Calculated properties

Q: What does PET-MAD-S 1.6 (machine-learned potential) give for Nb(V) in zircon ScVO4 (1 out of 6)?
A: The ΔE_sub is -0.22 eV.